Calculated properties

α-quartz SiO2 (space group P3221)
functional: MACE-MPA-0 (machine-learned potential)
energy relative to the C2221 phase: 8.12 meV per atom